HSE06 run on m-zirconia, Si-for-Zr substitution adjacent to a N-for-O substitution, charge 0, spin 1/2, on the O site with 4 Zr at a mean 2.21 Å, about C1 symmetry, nucleus: O with 3 Zr at 2.07 to 2.17 Å, 2.41 Å from the atom with the most spin (remark: this charge is never the stable one) finished: principal ¹⁷O hyperfine value (smallest in size) = -23.3 MHz, principal ¹⁷O hyperfine value (middle in size) = -23.6 MHz, principal ¹⁷O hyperfine value (largest in size) = -91.6 MHz, core-polarization part of the isotropic ¹⁷O hyperfine coupling = 19.1 MHz